DFT results

crystal	symmetry	system	theory	remark	result
MgY2ZrO6	P21/c, #14	v_Mg×, calculated in a cell of 40 atoms	HSE06	-	theoretical maximum gap around the Fermi energy 4.952 eV; theoretical E_LUMO − E_HOMO 0.277 eV; net spin magnetic moment per cell 2 Bohr magnetons; maximum site-projected spin moment 0.420 Bohr magnetons
CaPd3Si2	Imm2	Ta substituting for Ca (site 2 of 2), 1 in 6	optB88-vdW	doubtful: it includes the strain energy of another functional's geometry	substitution energy 3.74 eV